Calculated properties

r2SCAN predicts that Ag1 Au1 La1 (I4mm, tetragonal) (on the lattice of HfAuAg) has a density of states within about 0.2 eV of the Fermi level of 0.380 states/eV per atom and a mean Fermi velocity of 7.318 10⁵ m/s.

OFR2 predicts that AlYCu2 (Fm-3m) has a density of states within about 0.2 eV of the Fermi level of 0.374 states/eV per atom and a mean Fermi velocity of 6.249 10⁵ m/s.

vdW-DF-cx gives Ga1 Ir3 (Fm3̄m, cubic) a density of states within about 0.2 eV of the Fermi level of 1.909 states/eV per atom, a mean Fermi velocity of 1.865 10⁵ m/s and a largest spin moment on one atom of 0.011 μB.

HSE06 gives Au1 Cu2 In2 (I4mm, tetragonal) a density of states within about 0.2 eV of the Fermi level of 0.284 states/eV per atom.